DFT results

1. Cu3ScO3 (P2/c): PET-MAD, harmonic, on a structure that the potential relaxed and DFT didn't lowest optical phonon at Γ (negative if imaginary) by a learned potential 14 cm⁻¹, highest phonon at Γ without the LO shift by a learned potential 734 cm⁻¹, lowest phonon among the waves that double the cell (negative if imaginary) by a learned potential 7 cm⁻¹, most imaginary phonon (negative, or 0 if there is none) by a learned potential 0 cm⁻¹, top of the phonon spectrum by a learned potential 734 cm⁻¹, mean phonon frequency by a learned potential 293 cm⁻¹
2. K2Cu3Ni2F15 (R-3m, No. 166): r2SCAN+U volume 13.0 Å³ per atom
3. Cs3AgO (Pm-3m, No. 221): r²SCAN bulk modulus 14 GPa
4. Mn2WO5 (P-1, No. 2): r2SCAN+U net moment 0.00 μB per atom